DFT results

* InGa2AlSb4 in Cm: LDA (remark: doubtful: it includes the strain energy of another functional's geometry) formation energy -0.10 eV/atom
* ordered In0.25Ga0.75P0.75Sb0.25 in R3m: HSE06 formation energy -0.34 eV/atom
* Al2InP3 in Cc: PBEsol formation energy -0.45 eV/atom
* ZnLaPN in R3m: PBEsol formation energy -0.71 eV/atom
* LaCuIn3 in I4mm: r2SCAN formation energy -0.49 eV/atom
* AgCd2BO4 in I-42m: r2SCAN formation energy -1.42 eV/atom
* CuCs4KO2Se in P4/mmm: WC (remark: doubtful: it includes the strain energy of another functional's geometry) formation energy -1.06 eV/atom
* ordered In0.5Al0.25Ga0.25Sb0.25As0.75 in Cm: SCAN+rVV10 formation energy -0.29 eV/atom
* Al3Cu2Ta3 in P3m1: TM (remark: doubtful: it includes the strain energy of another functional's geometry) formation energy 0.04 eV/atom
* Zn4AgInSc6 in I4/mmm: r2SCAN+SOC formation energy -0.43 eV/atom
* Rh4TiMg3 in P4/mmm: MS1 formation energy -0.70 eV/atom
* Ga2Fr2Sb2O in C2/m: PBEsol formation energy -0.71 eV/atom
* NiMgO2 in Pmmm: RPA@r2SCAN (remark: doubtful: it includes the strain energy of another functional's geometry) formation energy -2.10 eV/atom
* TaAu3Se4 in P-43m: LDA formation energy -0.27 eV/atom
* CaScTaPt2 in I-4m2: optB88-vdW formation energy -0.83 eV/atom
* CuRb2KO2 in I4/mmm: PBEsol formation energy -1.00 eV/atom
* In5AlAs6 in P-31m: PET-OMAD-S (machine-learned potential) formation energy -0.04 eV/atom
* TaMo2CrO6 in R3: MS1 (remark: doubtful: it includes the strain energy of another functional's geometry) formation energy -1.75 eV/atom
* Cu5Ge in C2/m: PET-OMat-S (machine-learned potential) formation energy 0.00 eV/atom
* ZnPd3Ag2 in P4/mmm: LDA formation energy -0.25 eV/atom
* La2AsS in P4/mmm: AM05 formation energy -1.93 eV/atom
* lutetium oxyselenide (Lu2O2Se) in P-3m1: r2SCAN formation energy -3.36 eV/atom
* MgAs2 in I4122: PBEsol+D3(BJ) (remark: doubtful: it includes the strain energy of another functional's geometry) formation energy -0.24 eV/atom
* Al5N2P3 in R3m: r2SCAN formation energy -0.74 eV/atom
* BeO in P42/mnm: r2SCAN+rVV10 formation energy -3.01 eV/atom [observed: BeO (P63mc): formation enthalpy -611 kJ/mol (from combustion enthalpy of the element)]
* InGa3As2Sb2 in Pm: PBEsol formation energy -0.16 eV/atom
* AuHg2GaTe4 in I-42m: WC formation energy -0.12 eV/atom
* Sr6S5 in C2/m: N12 formation energy -1.75 eV/atom
* WVSe2Te2 in P3m1: r2SCAN (remark: doubtful: it includes the strain energy of another functional's geometry) formation energy -0.46 eV/atom
* luzonite-type InGa3P4 in P-43m: r2SCAN formation energy -0.46 eV/atom
* Ti2SnPtS8 in P3m1: r2SCAN+rVV10 formation energy -1.06 eV/atom
* B2 RhTi: LDA formation energy -0.73 eV/atom [observed: RhTi (phase not stated): formation enthalpy -143 kJ/mol, or -0.741 eV/atom (calorimetry at 1400 K, high-temperature mixing calorimetry)]